Computed values

compound	symmetry	system	method	result
KNa2LaI6	R3, No. 146	+1.5% biaxial strain in the (0001) plane, other dimensions held	DFT (PBEsol)	ΔE vs. the undeformed cell 1.554 meV/atom; mean in-plane stress σ_∥ (positive = tensile) 0.381 GPa
Mg2PbS3	P-3m1, No. 164	-1% biaxial strain in the (0001) plane	PBEsol+D3(BJ)	ΔE vs. the undeformed cell 1.648 meV/atom; mean in-plane stress σ_∥ (positive = tensile) -1.309 GPa
Li3H3I2ClBr3	Cm, No. 8	+0.5% biaxial strain in the (001) plane	DFT (PBEsol)	ΔE vs. the undeformed cell 0.095 meV/atom; mean in-plane stress σ_∥ (positive = tensile) 0.118 GPa
SiC	Imm2	+1.6% biaxial strain in the (100) plane, other dimensions held	PET-OMat-S (machine-learned potential)	ΔE vs. the undeformed cell 8.813 meV/atom; mean in-plane stress σ_∥ (positive = tensile) 7.836 GPa
Hf4TaW3Si4	I-42m	-2.25% biaxial strain in the (001) plane	DFT (PBEsol)	ΔE vs. the undeformed cell 23.34 meV/atom; mean in-plane stress σ_∥ (positive = tensile) -10.58 GPa
MgSe2	R-3m, No. 166	+1.2% biaxial strain in the (0001) plane	SCAN	ΔE vs. the undeformed cell 1.943 meV/atom; mean in-plane stress σ_∥ (positive = tensile) 1.136 GPa
antiperovskite Sr3SnO	Pm-3m	+2.4% biaxial strain in the (001) plane, other dimensions held	N12	ΔE vs. the undeformed cell 9.193 meV/atom; mean in-plane stress σ_∥ (positive = tensile) 2.396 GPa
KInS	P21/m, No. 11	+1% biaxial strain in the (001) plane	r2SCAN+SOC	ΔE vs. the undeformed cell 0.449 meV/atom; mean in-plane stress σ_∥ (positive = tensile) 0.234 GPa
SiO2	C2, No. 5	+1.5% uniaxial strain along [100]	DFT-LDA	ΔE vs. the undeformed cell 0.558 meV/atom; uniaxial normal stress (compression negative) 0.733 GPa
SrCaAuSb	F-43m	-0.75% uniaxial strain along [100]	DFT-LDA	ΔE vs. the undeformed cell 0.304 meV/atom; uniaxial normal stress (compression negative) -0.465 GPa
TaVNi6	Cmmm, No. 65	+1% uniaxial strain along [100]	PET-OMAD-S (machine-learned potential)	ΔE vs. the undeformed cell 1.006 meV/atom; uniaxial normal stress (compression negative) 2.822 GPa
SnGeO2	P4/nmm	+2% uniaxial strain along [100], other dimensions held	r2SCAN+rVV10	ΔE vs. the undeformed cell 2.263 meV/atom; uniaxial normal stress (compression negative) 2.323 GPa
In2Al4P3Sb3	P3m1	-1% biaxial strain in the (11-20) plane	MACE-MPA-0 (machine-learned potential)	ΔE vs. the undeformed cell 1.807 meV/atom; mean in-plane stress σ_∥ (positive = tensile) -1.098 GPa
WN2	P-6m2, No. 187	-2.4% biaxial strain in the (10-10) plane	WC	ΔE vs. the undeformed cell 31.76 meV/atom; mean in-plane stress σ_∥ (positive = tensile) -22.86 GPa
Pb3Sn3S2Se4	P-3m1, No. 164	+2.25% uniaxial strain along [1-100]	PET-OMAD-S (machine-learned potential)	ΔE vs. the undeformed cell 1.666 meV/atom; uniaxial normal stress (compression negative) 0.919 GPa
MgTiIrGa	F-43m	+2% uniaxial strain along [111]	DFT (r2SCAN)	ΔE vs. the undeformed cell 4.678 meV/atom; uniaxial normal stress (compression negative) 5.044 GPa
CdIn2GeSbAs3	Cm, No. 8	-0.75% uniaxial strain along [010]	DFT (PBEsol)	ΔE vs. the undeformed cell 0.333 meV/atom; uniaxial normal stress (compression negative) -0.479 GPa
CdZn4S2Te3	R3m	+0.8% biaxial strain in the (10-10) plane	MACE-MPA-0+D3(BJ) (machine-learned potential)	ΔE vs. the undeformed cell 0.842 meV/atom; mean in-plane stress σ_∥ (positive = tensile) 0.646 GPa
ordered Sn0.5Ge0.5	F-43m, No. 216	+1.5% biaxial strain in the (001) plane	hybrid DFT (HSE06)	ΔE vs. the undeformed cell 3.708 meV/atom; mean in-plane stress σ_∥ (positive = tensile) 1.374 GPa
monoclinic NiP2	-	+3% biaxial strain in the (010) plane	PET-OMat-S (machine-learned potential)	ΔE vs. the undeformed cell 19.10 meV/atom; mean in-plane stress σ_∥ (positive = tensile) 6.491 GPa
PtS2Cl2	C2/m	+0.8% uniaxial strain along [010]	r2SCAN+D3(BJ)	ΔE vs. the undeformed cell 0.445 meV/atom; uniaxial normal stress (compression negative) 0.861 GPa
ordered In0.5Al0.5P	P3m1, No. 156	+1.5% biaxial strain in the (0001) plane	DFT (r2SCAN)	ΔE vs. the undeformed cell 5.368 meV/atom; mean in-plane stress σ_∥ (positive = tensile) 2.460 GPa
Rb2Ga2SiGe	P-6m2, No. 187	+2% biaxial strain in the (0001) plane	MACE-MPA-0 (machine-learned potential)	ΔE vs. the undeformed cell 7.034 meV/atom; mean in-plane stress σ_∥ (positive = tensile) 1.763 GPa
ordered Sn0.1Ge0.3Si0.6	Imm2, No. 44	+3% biaxial strain in the (100) plane	DFT (r2SCAN)	ΔE vs. the undeformed cell 22.57 meV/atom; mean in-plane stress σ_∥ (positive = tensile) 5.215 GPa